DFT results

compound & space group & case & theory & result \\
\hline
tetragonal Sc2TiAlO6 & P4/mmm, No. 123 & - & rSCAN & average DOS within approximately ±0.2 eV of the Fermi level 0.329 states/eV per atom \\
tetragonal CaRuO3 & I4/mcm, No. 140 & - & PBEsol & average DOS within approximately ±0.2 eV of the Fermi level 0.619 states/eV per atom; spin polarization near the Fermi level -28.73 %; largest atomic spin magnetic moment 0.891 μB \\
cubic SnSi2 & Fm-3m, No. 225 & - & PBE & average DOS within approximately ±0.2 eV of the Fermi level 0.618 states/eV per atom; average band velocity magnitude at EF 10.48 10⁵ m/s; energy difference ΔE with respect to the P3m1 phase 587.4 meV/atom \\
trigonal GePb2C2Sn & P3m1, No. 156 & in the GeTa2C2Sn lattice & SCAN & average DOS within approximately ±0.2 eV of the Fermi level 0.383 states/eV per atom \\